Simulation summary

Calculations on Ti₄ZrSiN₂ (P-6m2) with BEEF-vdW yield a volume of 14 Å³/atom.
With DFT-PBEsol, we obtain for HfGe₂SiO₈ (Cmmm) a formation energy of -2.4 eV/atom.